Computed values

Q: What does DFT-r2SCAN give for aluminum at the platinum position (site 3 of 3) in CuPt3La4 (#25) (1/12 substitution)?
A: The density of states within about 0.4 eV of the Fermi level is 0.765 states/eV per atom.

Q: What does r²SCAN+rVV10+SOC give for germanium at the aluminum position in AlV4MgC2 (#187) (1/4 substitution)?
A: The density of states within about 0.4 eV of the Fermi level is 0.627 states/eV per atom.